First-principles data

Compound	System	Method	Remark	Energy change from the bare film (per 3 O replaced by 2 N, taking up NH3 and giving off H2O, negative if favorable) [eV]	Change in ionisation energy from the bare film (from the bulk band edge, mean of both faces) [eV]
substrate-free ZrO2 film 8 cation layers thick, cut parallel to the (112) plane of the tetragonal P42/nmc crystal	Miller indices based on a 3.6 × 3.6 × 5.2 Å unit cell, replacement of 3 O with 2 N, 1 such per 37 Å² cell on each surface	one-shot HSE06 on r²SCAN+rVV10 orbitals and geometries	not checked against measurements; the bare film is only metastable; it may have no barrier to the lower form; only metastable	3.954	-1.06